DFT results

## NaLiGeTeO6 in R3
DFT (PBEsol) results
mean atomic volume: 11.7 Å3/atom

## CaPdBN in P4/nmm, +3% biaxial strain in the (110) plane
r2SCAN meta-GGA results
remark: doubtful
ΔE vs. the undeformed cell: 20.59 meV atom⁻¹